formula, theory, remark, result
single Cu adatom on a pseudomorphic Ni bilayer on Cu(111), transition-state theory on r²SCAN+rVV10 with PBEsol's prefactor, "not checked against measurements; the added element's arrangement is assumed; only a scale, as the barrier is under 3 kT", adatom hop rate per path along the easy diffusion direction at 100 °C 1.6e+11 s⁻¹; adatom hop rate per path along the easy diffusion direction at 250 °C 3.4e+11 s⁻¹; adatom hop rate per path along the easy diffusion direction at 400 °C 5.1e+11 s⁻¹
a single Mo adatom on Ru(0001) with Mn in a quarter of its top layer, transition-state theory on r²SCAN+rVV10 with PBEsol's prefactor, not checked against measurements; the program warned about an electronic state; the added element's arrangement is assumed, adatom hop rate per path along the easy diffusion direction at 25 °C 2.2e-09 s⁻¹; adatom hop rate per path along the easy diffusion direction at 100 °C 4e-05 s⁻¹; adatom hop rate per path along the easy diffusion direction at 250 °C 2.9 s⁻¹; adatom hop rate per path along the easy diffusion direction at 400 °C 1500 s⁻¹